formula	space group	case	method	frequency below which heat is carried (50%) [cm-1]	frequency below which heat is carried (90%) [cm-1]
Bi1 Sc1 Te3	R3m	at 300 K	r2SCAN+rVV10	31	73